## the reaction CH3CNHCH* → CH3CNHC* + H* on Ru(10-15)
rev-vdW-DF2 results
remark: this method missed its lab check
activation barrier from the adsorbed reactant: 0.40 eV